Calculated properties

formula & space group & theory & remark & formation enthalpy [eV atom⁻¹] \\
\hline
Co3Pt2Cu3Al8 & Pmm2 & DFT-LDA & doubtful: it includes the strain energy of another functional's geometry & -0.55 \\
SnSiO$_{4}$ & #113 & DFT-LDA & doubtful: it includes the strain energy of another functional's geometry & -2.41 \\
BaCu & #194 & GGA-PBE & - & -0.08 \\
ScInN2 & P4/mmm & r2SCAN+SOC & doubtful: it includes the strain energy of another functional's geometry & -1.00 \\